Simulation summary

Task: estimate the DFT-PBE result for Nb$_{2}$Zr$_{2}$HfN$_{5}$ in Cm, No. 8 (+3% uniaxial strain along [010]).
Answer: density of states within about 0.2 eV of the Fermi level 0.322 states/eV per atom

Task: estimate the vdW-DF result for MoW$_{4}$Nb$_{3}$ in Cmm2, No. 35 (-1% biaxial strain in the (001) plane).
Answer: density of states within about 0.2 eV of the Fermi level 0.643 states/eV per atom, energy relative to the unstrained cell 4.293 meV/atom and mean in-plane stress, positive in tension -3.915 GPa

Q: What does DFT-PBEsol give for Al$_{2}$CuPd in P$\bar{3}$m1, No. 164?
A: The density of states within about 0.2 eV of the Fermi level is 0.442 states/eV per atom and the mean Fermi velocity is 8.466 10⁵ m/s.

Q: What does DFT-PBEsol give for NiCoSi$_{4}$ in P4/mmm, No. 123?
A: The density of states within about 0.2 eV of the Fermi level is 0.196 states/eV per atom.

Q: What does rVV10 give for Ta$_{3}$ZrSi$_{4}$ in Pmm2, No. 25 (at 12 GPa)?
A: The density of states within about 0.2 eV of the Fermi level is 0.405 states/eV per atom.

Task: estimate the DFT-PBE result for Nb4VN5 in I4/mmm.
Answer: density of states within about 0.2 eV of the Fermi level 0.547 states/eV per atom and spin polarisation near the Fermi level 17.12 %

Task: estimate the rev-vdW-DF2 result for CuIr$_{2}$ in I4/mcm, No. 140.
Answer: density of states within about 0.2 eV of the Fermi level 1.372 states/eV per atom

Q: What does DFT-PBEsol give for cubic cobalt hexafluorozirconate in Fm$\bar{3}$m, No. 225 (+2% biaxial strain in the (110) plane)?
A: The density of states within about 0.2 eV of the Fermi level is 0.924 states/eV per atom, the spin polarisation near the Fermi level is -100 %, the largest spin moment on one atom is 2.560 μB, the energy relative to the unstrained cell is 4.604 meV/atom and the mean in-plane stress, positive in tension is 2.286 GPa.

Task: estimate the DFT-r2SCAN result for hexagonal Ni2In in P63/mmc (at 4 GPa).
Answer: density of states within about 0.2 eV of the Fermi level 0.632 states/eV per atom

Task: estimate the DFT (LDA) result for BiSbTe4 in P-6m2.
Answer: density of states within about 0.2 eV of the Fermi level 0.707 states/eV per atom

Task: estimate the rVV10 result for AlBCS in P3m1.
Answer: density of states within about 0.2 eV of the Fermi level 0.287 states/eV per atom and mean Fermi velocity 6.574 10⁵ m/s

Task: estimate the LAK result for MoTiN in I$\bar{4}$m2, No. 119 (+0.8% biaxial strain in the (001) plane).
Answer: density of states within about 0.2 eV of the Fermi level 0.470 states/eV per atom